Task: estimate the WC result for C1 N1 O1 Rb1 [R3m, #160].
Answer: average volume per atom 22.9 Å3/atom

Q: What does LDA give for Ca3 Se2 Te1 [P3̄m1, #164]?
A: The average volume per atom is 26.2 Å3/atom.

Q: What does PET-OMat-S (machine-learned potential) give for Ge1 Hf2 [I4/mcm, #140] ([100] axis strained uniaxially by +4.5%)?
A: The average volume per atom is 19.9 Å3/atom.

Task: estimate the HSE06 result for Cu3 Ge1 Y1 [P4mm, #99].
Answer: average volume per atom 16.7 Å3/atom